Computed values

HfSiO₄ layer on the (001) surface of silicon, O atom (bonded to 2 Si at 1.64 Å with an angle of 144°; 4.1 Å from the defect's centre; 0.1 Å into the Si from the interface) at a Si dangling bond (backed by three Si) (charge 0; spin moment 1 μB; 0.6 Å into the Si from the interface) in a stack / hybrid DFT (HSE06) (remark: one small model of the interface) / ground-state intrinsic atomic orbital (IAO) charge on the oxygen atom: -0.90 e
a-SiO₂ slab with 4.1 surface OH per nm², reaction O-H* + MoCl5 → O-MoCl4* + HCl at a full inhibitor layer of (tert-butyl)(dimethylamino)dimethylsilane (bound by SiMe2(tBu)(NMe2) + H* → SiC6H15* + C2H7N; 2.1 per nm²), less one molecule per cell,, 1.45 nm² cell / optB88-vdW//r²SCAN+rVV10 (remark: not checked against measurements; one patch of a glass that a learned potential made; the slab has a lower form) / saddle-point energy relative to the isolated reactants: -0.05 eV / transition-state energy relative to the adsorbed state: 0.88 eV / TS energy on the inhibited surface relative to that on the uninhibited surface, each at its best site: 0.57 eV / reaction energy with the products still adsorbed, referenced to the separated reactants: -0.62 eV / ΔE_r for non-interacting reactants going to non-interacting products: -0.04 eV
the gas-phase reaction Mo(CO)5(NCMe) → Mo(CO)5 + MeCN, NCMe: acetonitrile / a collision-limit estimate on ωB97M(2)//PBE0-D3(BJ) (remark: not checked against measurements) / upper bound on log10(k∞/s⁻¹) at 200 °C: 3.7 / upper bound on log10(k∞/s⁻¹) at 300 °C: 6.3 / upper bound on log10(k∞/s⁻¹) at 400 °C: 8.1
hydroxylated monoclinic HfO₂(1̄11) with terminal and bridging OH densities of 2.3 and 2.3 nm⁻² respectively, band of the symmetric C-H stretch of CH2 bonded to C and S (one mode per cell) at the reacting site after the step OH* + EtSH → SEt* + H2O, 1.3 nm² cell / DFT (PBEsol) (remark: the product may have lower forms) / mean internuclear distance r of the bonds taking part in the stretch: 1.103 Å
AlB2-type TaB₂ (P6/mmm, hexagonal), averaged over orientations, single crystal with fully diffuse surfaces / RPBE + a Boltzmann size-effect model (remark: not checked against measurements; its bulk resistivity comes from a calculation that missed its lab check) / line resistivity at 295 K (5 nm CD, aspect ratio 1): 23.4 uOhm cm / line resistivity at 295 K (10 nm CD, aspect ratio 1): 17.4 uOhm cm / line resistivity at 295 K (20 nm CD, aspect ratio 1): 14.5 uOhm cm / line resistivity at 295 K (50 nm CD, aspect ratio 1): 12.8 uOhm cm
the reaction Ni(tmeda)(C2H5)Cl* → Ni(tmeda)Cl* + C2H5* on Al/Ni-terminated NiAl(110), tmeda: tetramethylethylenediamine / harmonic transition-state theory on r²SCAN+rVV10//rev-vdW-DF2 (remark: the same calculation in rev-vdW-DF2 missed its lab check on barriers) / log10(k_f/s⁻¹) at 200 °C: 5.4 / log10(k_f/s⁻¹) at 300 °C: 6.7 / log10(k_f/s⁻¹) at 400 °C: 7.7 / log10 of the reverse reaction rate per site in s⁻¹ at unit coverages and 300 °C: -0.5
gas-phase dissociation ZrCl2(NEtMe) → ZrCl(NEtMe) + Cl / ωB97M-V//ωB97X-D3(BJ) (remark: not checked against measurements; a ground state's spin is unsure) / energy required to break the bond at T = 0 K: 5.45 eV
gaseous [CuCl]2, name: copper monochloride dimer / ωB97X-D3(BJ) / harmonic wavenumber of normal mode 1 of 6 in order of increasing frequency: 91 cm-1 / harmonic wavenumber of normal mode 2 of 6 in order of increasing frequency: 173 cm-1 / harmonic wavenumber of normal mode 3 of 6 in order of increasing frequency: 175 cm-1 / harmonic wavenumber of normal mode 4 of 6 in order of increasing frequency: 209 cm-1 / harmonic wavenumber of normal mode 5 of 6 in order of increasing frequency: 317 cm-1 / harmonic wavenumber of normal mode 6 of 6 in order of increasing frequency: 326 cm-1
gas-phase reaction BCl(OiPr)2 → B(OiPr)2 + Cl / ωB97M(2)//PBE0-D3(BJ) (remark: not checked against measurements) / bond dissociation energy at 298 K (as an enthalpy): 516.3 kJ/mol
decomposition of chemisorbed or physisorbed Ti(NH₃)F₄ to surface-bound Ti(NH₃)F₃ and F on N/Ti-terminated TiN(100) / harmonic transition-state theory on rev-vdW-DF2 (remark: this method missed its lab check on barriers; a lower minimum than the products' lies just after the saddle) / log10 of the reverse reaction rate per site in s⁻¹ at unit coverages and 300 °C: 8.2
vacant Zr site on the Al–Zr-terminated (100) surface of Al₃Zr in the cubic L12 phase, ideal cut, lowest-energy termination / PBEsol + transition-state theory with r²SCAN vibrations (remark: the same calculation in r2SCAN missed its lab check on pure metals' adatoms; an unusually large prefactor, for which the harmonic approximation is untested) / log10 of the defect diffusion coefficient in cm²/s at 300 °C: -24.2 / log10 of the surface mass-transport diffusivity δD (cm³/s) at 100 °C, stoichiometric crystal: -53.5 / log10 of the surface mass-transport diffusivity δD (cm³/s) at 300 °C, stoichiometric crystal: -37.0 / log10 of the surface mass-transport diffusivity δD (cm³/s) at 400 °C, stoichiometric crystal: -32.4
reaction Ru(C6H6)(chd)(g) + 6 AlH3(N(CH3)3)(g) → RuAl6(s) + 2 C6H6(g) + 6 N(CH3)3(g) + 10 H2(g), chd: 1,3-cyclohexadiene / CCSD(T) with measured sublimation enthalpies and rev-vdW-DF2's formation energy of the solid / ΔH(298 K) of reaction: -2.35 eV
amorphous multicomponent oxide with In, Ga and Zn cations in a mole ratio of 1:1:4, O atom (bonded to 2 In and 2 Zn; 2.90 Å from the defect) at interstitial H (charge -1; as H on metal; nearest metals Zn at 1.6 Å, Zn at 1.7 Å, Zn at 2.9 Å, Ga at 3.2 Å and In at 3.5 Å) / DFT (r2SCAN) (remark: such values missed their lab check; a learned potential made the glass; usually not the lowest form at this charge; includes a lasting rearrangement of the glass) / ¹⁷O quadrupole coupling constant (C_Q): -2.98 MHz / η (EFG): 0.26
CH₃CH₂CH₃ adsorbate on PtSi(011) with Si termination, indexed with axes b < a < c / rev-vdW-DF2 (remark: this method missed its lab check on binding energies) / Gibbs free energy change on adsorption (harmonic) at 200 °C and 10 Pa: 0.75 eV / Gibbs free energy change on adsorption (harmonic) at 300 °C and 10 Pa: 0.96 eV / Gibbs free energy change on adsorption (harmonic) at 400 °C and 10 Pa: 1.17 eV
O6 Pb2 Ti1 Zr1 (R3m, rhombohedral), molybdenum at the lead position (Mo_Pb), on the 3a site with 9 O neighbours at a mean 2.77 Å, with the pure elements as reservoirs / hybrid DFT (HSE06) (remark: a lower state may be missing; a hybrid suits this metal reservoir poorly; not checked against measurements) / E_form (E_F at midgap): 0.13 eV / preferred defect charge q with the electron chemical potential at mid-gap: 3 e / formation energy (charge +4, Fermi level at VBM): -7.47 eV / formation energy (charge +3, Fermi level at VBM): -5.76 eV / formation energy (charge +1, Fermi level at VBM): -1.21 eV / formation energy (charge -1, Fermi level at VBM): 4.69 eV
wurtzite GaN(0001) film sandwiched between two Cr(110) electrodes under short-circuit boundary conditions, 8 cation planes thick, bcc Cr strained to fit the film, single domain, at the interface that the polarization points toward / r²SCAN+rVV10 (remark: not checked against measurements; an interface reacted; the film reconstructed here) / d_int (last cation plane of the film to first plane of the electrode): 2.40 Å / vertical buckling in the electrode's terminating layer at the interface: 0.25 Å / Bader charge per unit area of the electrode half nearer the interface: 0.78 e/nm² / mean Bader charge on the outermost nitrogen atoms of the film: -1.56 e / furthest extent of the film's nitrogen beyond its last cation layer towards the electrode: -0.71 Å